Calculated properties

zinc-blende GaP [F-43m], Si on Ga's site next to a vacancy of Ga, charge +1, spin 3/2, about Cs symmetry by HSE06 (remark: such values missed their lab check; the ground state is unsure; not corrected for spin contamination; values under 150 MHz may be the supercell's) => spin-spin contribution to the zero-field splitting D 375 MHz, magnitude of the zero-field splitting parameter E (spin-spin contribution only) 12 MHz
InAl3P4 [#215], substitutional Pd impurity at the In site, an ordered alloy by r2SCAN => Q_Bader(Pd), q = +2 0.03 e, Q_Bader(Pd), q = -2 -0.11 e
amorphous SiO2 with a monoclinic HfO2(001) overlayer, O atom (bonded to 3 Hf at 2.05 to 2.14 Å; 0.4 Å from the defect's centre; 3.2 Å into the monoclinic HfO2 from the interface) at an O vacancy (charge +2; 3.5 Å into the monoclinic HfO2 from the interface) in a stack by r2SCAN ΔSCF on HSE06 geometries (remark: atoms' shifts narrowly missed their lab check; one small model of the interface; atoms move off their sites; the defect has rebonded away from its first site) => O 1s CLS vs. the average BE in the defect-free m-HfO2 interior 0.71 eV
AlN, layered hexagonal, buckling suppressed by constraint, cation-site dopants Mg (8.33%) and Ge (8.33%), stress-free, one quasi-random Al40Mg4Ge4N48 cell by HSE06 on r2SCAN+rVV10 geometries (remark: this method missed its lab check) => computed energy band gap (counting any defect levels) 3.7 eV
a-Ga-Zn-O (cation ratio Ga:Zn = 1:1), O atom (bonded to 1 Ga and 2 Zn; to 1 Ga and 3 Zn without the defect; 3.07 Å from the defect) at an O vacancy (charge +2; the missing O was bonded to 1 Ga and 3 Zn; nearest metals Ga at 2.2 Å, Zn at 2.7 Å, Zn at 2.8 Å, Zn at 2.8 Å and Zn at 3.1 Å) by LAK on r2SCAN geometries (remark: such values missed their lab check; a learned potential made the glass; includes a lasting rearrangement of the glass) => ¹⁷O C_Q 3.81 MHz
anatase cell of 16 TiO2 units with 1 Mg and 1 W occupying Ti positions, lowest arrangement found, stress-free, space group Pmm2, the ideal anatase cell's axes a ≤ b by PBEsol (remark: the same calculation in PBEsol on the r2SCAN+rVV10 structure missed its lab check) => high-frequency dielectric constant along a 6.55, high-frequency relative permittivity ε∞ in the b direction 6.46, optical dielectric constant along the c axis 5.92
HfZrO4 [#7], substitutional Mg impurity at the Hf site complexed with a substitutional N impurity at the O site, polar orthorhombic phase, Hf and Zr in alternate (001) planes, charge +2, at a 3-fold site of O, C1 symmetry, local vibrational mode: the 2nd highest of 2, an asymmetric O-N-O stretch by r2SCAN => fractional contribution of the defect's nitrogen atom to the kinetic energy of the mode 0.59, mode kinetic energy fraction on O at 1.37 Å from the defect's N 0.21, mode kinetic energy fraction on O at 1.35 Å from the defect's N 0.14
gaseous SnF(hmds)⁺, doublet, cation of: (bis(trimethylsilyl)amido)fluorotin by ωB97X-D3(BJ) => Sn–F separation 1.930 Å, Sn–N separation 2.197 Å, θ(F–Sn–N) 85 deg